Calculated properties

r²SCAN on HSE06 geometries predicts that N at an interstitial site (Nᵢ) in monoclinic HfO₂ (space group P2₁/c, no. 14) (charge 0, spin 1/2, about C1 symmetry, nucleus: O with 3 Hf at 2.04 to 2.11 Å, 3.18 Å from the atom with the most spin) has an atomic spin population (Voronoi partitioning) of 0.005 electrons. DD-PBE0 on HSE06 geometries predicts that the F-vacancy pair (Fᵢ–Va(Ge)) in diamond-cubic Ge (at the measured lattice, charge -2, spin 1/2, about C1 symmetry, nucleus: Ge with 4 Ge at 2.45 to 2.49 Å, 7.57 Å from the atom with the most spin) (remark: probably depends on the cell's size; sensitive to the k-mesh) has an atomic spin population (Voronoi partitioning) of 0.031 electrons. HSE06 predicts that F on C's site next to P on Si's site in 4H-SiC (space group P63mc) (4H polytype, charge +1, spin 1/2, on the hexagonal site of Si and the quasi-cubic site of C, about C1 symmetry, nucleus: Si with 4 C at 1.88 to 1.90 Å, 2.96 Å from the atom with the most spin) has an atomic spin population (Voronoi partitioning) of 0.026 electrons, a PAW-sphere s spin population of the atom of 0.003 electrons, a p-orbital spin population in the atom's PAW sphere of 0.004 electrons and a N_d↑ − N_d↓ in the atom's PAW sphere of 0.006 electrons. r²SCAN on HSE06 geometries gives Cu on a lattice site (Cu(Si)) in Si-I (charge -2, spin 1/2, about Cs symmetry, nucleus: Si with 4 Si at 2.34 to 2.36 Å, 5.81 Å from the atom with the most spin) an atomic spin population (Voronoi partitioning) of 0.016 electrons. PBEsol on HSE06 geometries gives the H-Ga pair (Hᵢ–Ga(Si)) in alpha-quartz SiO₂ (space group P3₂21, no. 154) (charge +1, spin 1/2, about C1 symmetry, nucleus: Si with 4 O at 1.60 to 1.64 Å, 3.86 Å from the atom with the most spin) (remark: HSE06, which gave the structure, may spread the hole too far) an atomic spin population (Voronoi partitioning) of -0.001 electrons. DD-PBE0 on HSE06 geometries predicts that the vacancy-B pair (Va(Si)–B(Si)) in zinc blende Si₀.₅Ge₀.₅ (an ordered alloy, charge -1, spin 1, about Cs symmetry, nucleus: Si with 4 Ge at 2.40 to 2.42 Å, 4.44 Å from the atom with the most spin, mean of 2 alike) has an atomic spin population (Voronoi partitioning) of 0.057 electrons. PBEsol on HSE06 geometries gives the vacancy-F pair (Va(In)–F(O)) in bixbyite In₂O₃ (charge -1, spin 1/2, on the In site with 6 O at a mean 2.19 Å, about C1 symmetry, nucleus: In with 6 O at 2.05 to 2.28 Å, 2.28 Å from the atom with the most spin) (remark: this charge is never the stable one) an atomic spin population (Voronoi partitioning) of -0.005 electrons. DD-PBE0 on HSE06 geometries gives Cr incorporated on the Si sublattice (Cr(Si)) in beta-Si₃N₄ (space group P6₃/m, no. 176) (charge +1, spin 1/2, about Cs symmetry, nucleus: Si with 4 N at 1.72 to 1.76 Å, 2.96 Å from the atom with the most spin, mean of 2 alike) an atomic spin population (Voronoi partitioning) of 0.006 electrons. DD-PBE0 on HSE06 geometries gives the vacancy-vacancy pair (Va(Si)–Va(N)) in sinoite (Si₂N₂O) (charge +1, spin 1, about C1 symmetry, nucleus: Si with 1 O at 1.61 Å and 3 N at 1.70 to 1.95 Å, 6.61 Å from the atom with the most spin) an atomic spin population (Voronoi partitioning) of 0.011 electrons. DD-PBE0 on HSE06 geometries gives the vacancy-Cu pair (Va(Zn)–Cu(Zn)) in B4 ZnO (charge -2, spin 1/2, about Cs symmetry, nucleus: Cu with 4 O at 1.82 to 2.08 Å, part of the defect and with the most spin) an atomic spin population (Voronoi partitioning) of 0.749 electrons. PBEsol on HSE06 geometries predicts that Ti incorporated on the Zr sublattice (Ti(Zr)) in monoclinic ZrO₂ (charge -2, spin 1, about C1 symmetry, nucleus: Ti with 7 O at 2.15 to 2.35 Å, part of the defect and with the most spin) has an atomic spin population (Voronoi partitioning) of 1.301 electrons. PBEsol on HSE06 geometries gives the vacancy-Al pair (Va(O)–Al(Sn)) in rutile SnO₂ (charge +2, spin 1/2, about Cs symmetry, nucleus: Sn with 6 O at 2.02 to 2.26 Å, 2.26 Å from the atom with the most spin) an atomic spin population (Voronoi partitioning) of -0.005 electrons. HSE06 predicts that a vacant Zr site (Va(Zr)) in ordered Hf₀.₅Zr₀.₅O₂ (space group Pc, no. 7) (polar orthorhombic phase, Hf and Zr in alternate (001) planes, charge -3, spin 1/2, about C1 symmetry, nucleus: Hf with 7 O at 2.01 to 2.28 Å, 2.12 Å from the atom with the most spin) (remark: this charge is never the stable one) has an atomic spin population (Voronoi partitioning) of -0.010 electrons, a PAW-sphere s spin population of the atom of -0.001 electrons, a p-orbital spin population in the atom's PAW sphere of -0.001 electrons and a N_d↑ − N_d↓ in the atom's PAW sphere of -0.009 electrons. DD-PBE0 on HSE06 geometries gives the H-Fe pair (Hᵢ–Fe(Ga)) in beta-Ga₂O₃ (space group C2/m, no. 12) (charge +1, spin 5/2, on the Ga site with 6 O at a mean 2.00 Å, about Cs symmetry, nucleus: Fe with 6 O at 1.92 to 2.16 Å, part of the defect and with the most spin) an atomic spin population (Voronoi partitioning) of 4.307 electrons. PBEsol on HSE06 geometries gives Mn incorporated on the Ga sublattice (Mn(Ga)) in wurtzite GaN (charge 0, spin 2, about C3v symmetry, nucleus: Mn with 4 N at 1.91 to 2.01 Å, part of the defect and with the most spin) an atomic spin population (Voronoi partitioning) of 3.536 electrons.